Simulation summary

Calculations on a C atom (in C3H7O; bonded to H, O and 2 C) of reacted iPrOH (split into C3H7O (on Si) and H (on N)) on bare (0001) face of beta-Si₃N₄ (adsorbed at an areal density of 0.67/nm²) with PBEsol ΔSCF on r2SCAN+rVV10 geometries (remark: its lab check passed, but had no case like this; the surface is metastable, as it has a lower form; other products may be lower) yield an EB(C 1s) (adsorbate-free surface E_vac = 0, calibrated to one experimental line) of 291.60 eV. With PBEsol ΔSCF on r2SCAN+rVV10 geometries, we obtain for a C atom (in C5H12CuSi; bonded to 3 H and Si; one of 3 alike) of the adsorbed product of the step O-H* + Cu(hfac)(vtms) → O-Cu(vtms)* + Hhfac (vtms = vinyltrimethylsilane) on hydroxylated monoclinic HfO2(-111), with 2.3 terminal OH and 2.3 bridging OH per nm² (coverage 0.76 per nm²) (remark: its lab check passed, but had no case like this; the product may have lower forms) an EB(C 1s) (adsorbate-free surface E_vac = 0, calibrated to one experimental line) of 289.45 eV.